Computed values

crystal	space group	system	method	result
K2Ag8Te3Se3	Pmm2	Rb dopant on a K site (19-fold site), 1/4 substitution	DFT (PBEsol)	lattice constant a 4.307 Å; lattice constant b 10.52 Å; lattice constant c 8.705 Å; mean distance from the doped site to its 19 nearest neighbours 3.890 Å; change in volume per atom 0.756 %
Al2AsSb	R3m	-	PBE+D3	electron effective mass 0.08 electron masses
B11 TiCu	-	(100) facet, 7.8 Å thick film	RPBE	surface energy 1.8 J/m²
TaNbP2	Imm2	-	DFT (PBE)	formation energy -1.0 eV per atom